PBEsol gives AlYCaGe$_{2}$ (Pnma, #62) a crystallographic density D$_{x}$ of 4.76 g/cm³, an E$_{compound}$ − E$_{competing}$ phases of 27 meV per atom and a density of states at the Fermi level of 0.26 per eV per atom.